Calculated properties

When glassy Cu₅₉Pd₁₃Zr₇B₂₁ (at.%) is calculated with DFT-r2SCAN (remark: a learned potential made the glass; not converged), the thermoelectric power (TEP) at 300 K is 3.1 uV/K.
We ran r2SCAN+rVV10 on amorphous Sn57Zn43 oxide (remark: a learned potential made the glass) and found that its harmonic heat capacity at 100 K is 0.179 J/g·K, its harmonic heat capacity at 150 K is 0.262 J/g·K, its harmonic heat capacity at 200 K is 0.327 J/g·K, its harmonic heat capacity at 250 K is 0.374 J/g·K, its harmonic heat capacity at 300 K is 0.409 J/g·K and its harmonic heat capacity at 400 K is 0.453 J/g·K.